DFT results

formula  symmetry  system  functional  remark  result
PtSTe3Ti  -  freestanding sheet, +1.5% biaxial strain in its plane  DFT-PBEsol  doubtful  work function φ 4.44 eV
AlPS4  P-42c  +2.4% biaxial strain in the (001) plane  DFT-HSE06  -  computed minimum direct band gap 3.882 eV
tetragonal ordered Ba0.5Sr0.5TiO3  P4mm  +1.2% uniaxial strain along [100]  DFT-PBE  without LO-TO splitting  ω_max(Γ) 767 cm-1
tetragonal MoO12Re3  P4/mmm  -  DFT (LDA)  doubtful: it includes the strain energy of another functional's geometry  formation enthalpy -2.12 eV atom⁻¹